When the elementary step CH₃OH* → CH₃O* + H* on Cl-covered Mo(110) with 5.3 preadsorbed Cl atoms per nm² (lateral cell area: 1.12 nm²) is calculated with RPBE//rev-vdW-DF2 (remark: the layer rearranges into a higher form than its reference, and a lower one may exist; any barrier to entering the layer is left out), the energy of the transition state relative to the gas-phase reactant is 0.72 eV.

We ran RPBE//rev-vdW-DF2 on the reaction CH3CH(CH3)OH* → CH3CH(CH2)OH* + H* on Ru(0001) precovered with 9.8 CO per nm² (1.02 nm² cell) (remark: any barrier to entering the layer is left out) and found that its energy of the transition state relative to the gas-phase reactant is 1.93 eV.

We ran optB88-vdW//rev-vdW-DF2 on the reaction Rh(EtCp)(cod)* → Rh(EtCp)* + cod* on Rh(111) precovered with 7.6 O per nm² (1.57 nm² cell, cod: 1,5-cyclooctadiene) (remark: the same calculation in rev-vdW-DF2 missed its lab check on clean surfaces' barriers; the layer has a lower arrangement that the search missed; the search may have missed a lower arrangement of the layer; the path may rise further; only an estimate, as no saddle converged) and found that its energy of the transition state relative to the gas-phase reactant is -0.35 eV.

We ran r²SCAN+rVV10//rev-vdW-DF2 on the elementary step CF₃CHO* → CF₃CO* + H* on N-covered Ir(111) with 3.9 preadsorbed N atoms per nm² (lateral cell area: 1.03 nm²) (remark: the same calculation in rev-vdW-DF2 missed its lab check on clean surfaces' barriers; any barrier to entering the layer is left out) and found that its energy of the transition state relative to the gas-phase reactant is -0.99 eV.